## MgIrIn (space group Fddd)
r2SCAN+rVV10 results
magnetic moment per atom: 0.00 μB per atom

## Nb3Mo18Tc4S47 (space group P3)
r2SCAN+rVV10 results
remark: the magnetic order is undecided
magnetic moment per atom: 0.04 μB per atom

## Cd15Zn16HfSiTe31 (space group Cm)
DFT-r2SCAN results
magnetic moment per atom: 0.00 μB per atom

## BaHgSe2 (space group I4/mcm)
r2SCAN+rVV10 results
magnetic moment per atom: 0.00 μB per atom

## Y2Co3Si6 (space group P-3m1)
DFT-r2SCAN results
magnetic moment per atom: 0.00 μB per atom

## Ni4GeSi (space group P21/m)
DFT-r2SCAN results
magnetic moment per atom: 0.00 μB per atom

## EuY7Si7O24(PO4) (space group P1)
DFT-r2SCAN results
remark: the magnetic order is undecided
magnetic moment per atom: 0.16 μB per atom

## RbCuAu4 (space group P-6m2)
DFT-r2SCAN results
magnetic moment per atom: 0.00 μB per atom

## NaZn3GaSe5 (space group P2_12_12_1)
r2SCAN+rVV10 results
magnetic moment per atom: 0.00 μB per atom

## PbBiSc5Ti11O32 (space group Cm)
DFT-r2SCAN results
magnetic moment per atom: 0.00 μB per atom

## palladium(II) selenide (space group R-3m)
DFT-r2SCAN results
magnetic moment per atom: 0.00 μB per atom

## ordered In0.5Al0.5Se0.375S0.625 (space group Cc)
DFT-r2SCAN results
magnetic moment per atom: 0.00 μB per atom

## Y7GeSi8O27N (space group P1)
PBE0 results
magnetic moment per atom: 0.00 μB per atom

## Ag3F (space group P6_3/mcm)
r2SCAN+D3 results
magnetic moment per atom: 0.00 μB per atom

## TiGeO4 (space group Cmcm)
DFT-HSE06 results
magnetic moment per atom: 0.00 μB per atom

## YZr2VO8 (space group I-42m)
DFT-r2SCAN results
magnetic moment per atom: 0.00 μB per atom

## La2CuGa3 (space group P6/mmm)
DFT-r2SCAN results
magnetic moment per atom: 0.00 μB per atom

## Na2Ho3Ir4Sn4Si6 (space group P4/mbm)
DFT-PBEsol results
remark: 4f moments left out
magnetic moment per atom: 0.00 μB per atom

## zinc germanium nitride (space group C222)
DFT-HSE06 results
magnetic moment per atom: 0.00 μB per atom

## Zr3Te4 (space group P6_3/m)
r2SCAN+rVV10 results
magnetic moment per atom: 0.00 μB per atom

## CaBeSi2S6 (space group P1)
r2SCAN+rVV10 results
magnetic moment per atom: 0.00 μB per atom

## K2MgSn (space group Cmcm)
DFT-r2SCAN results
magnetic moment per atom: 0.00 μB per atom

## CdZrSn5O13 (space group C2/m)
DFT-HSE06 results
magnetic moment per atom: 0.00 μB per atom

## ZrSF2 (space group Pmma)
DFT-r2SCAN results
magnetic moment per atom: 0.00 μB per atom

## Li3Ti3V5Co8Ge8 (space group R3m)
DFT-r2SCAN results
magnetic moment per atom: 0.00 μB per atom

## Ta7Nb2Ga4C6 (space group P2/m)
DFT-PBEsol results
magnetic moment per atom: 0.00 μB per atom

## BaBiCl5 (space group C2/c)
HSEsol results
magnetic moment per atom: 0.00 μB per atom

## Ac3O4 (space group P-3m1)
DFT-r2SCAN results
remark: the magnetic order is undecided
magnetic moment per atom: 0.00 μB per atom

## vanadyl molybdate (space group Pnma)
r2SCANh results
remark: the magnetic order is undecided
magnetic moment per atom: 0.14 μB per atom

## NbSCl (space group P6_3mc)
HSE06+D3 results
magnetic moment per atom: 0.00 μB per atom

## Sr23HgSi8O40 (space group P2)
DFT-r2SCAN results
magnetic moment per atom: 0.00 μB per atom

## GaWO4F (space group C2/c)
DFT-r2SCAN results
magnetic moment per atom: 0.00 μB per atom